amorphous HfO$_{2}$ with a surface OH density of 6.7 nm⁻², F atom (bonded to Hf of the surface; accepting an H bond from O) of reacted F2 (split into 2 × F (on Hf)), surface coverage 0.84 nm⁻²; PBEsol ΔSCF on r2SCAN+rVV10 geometries (remark: its lab check passed, but had no case like this; one small patch, and a learned potential made the glass; other products may be lower); F 1s BE (vs. E$_{vac}$ of the adsorbate-free surface, one-point calibration to experiment) 689.27 eV
bare Si(100) in the p(2×2) buckled-dimer reconstruction, F atom (bonded to C; one of 2 alike) of intact adsorbed CF2, surface coverage 0.85 nm⁻²; r2SCAN ΔSCF on r2SCAN+rVV10 geometries; F 1s BE (vs. E$_{vac}$ of the adsorbate-free surface, one-point calibration to experiment) 691.15 eV
bare α-Al2O3(0001), F atom (bonded to Si, and to Al of the surface; F-Si 1.74 Å, F-surface Al 1.84 Å) of intact adsorbed SiF4, coverage 0.73 per nm²; r2SCAN ΔSCF on r2SCAN+rVV10 geometries (remark: its lab check passed, but had no case like this; partly dissociated, with a bond stretched by over 18%; a bond of the surface opens); F 1s BE (vs. E$_{vac}$ of the adsorbate-free surface, one-point calibration to experiment) 692.75 eV
β-Si$_{3}$N$_{4}$(0001) (6.0 NH$_{2}$/nm², 6.0 NH/nm²), F atom (in F5H5HfN3W; bonded to W) of the adsorbed product of the step Hf-N-H* + WF6 → Hf-N-WF5* + HF (earlier: HfCl4 binds at N-H and loses Cl as HCl, then NH3 replaces the grafted group's Cl with NH2, releasing HCl (three times)), surface coverage 0.67 nm⁻²; HSE06 ΔSCF on r2SCAN+rVV10 geometries (remark: its lab check passed, but had no case like this; the product may have lower forms); F 1s BE (vs. E$_{vac}$ of the adsorbate-free surface, one-point calibration to experiment) 687.55 eV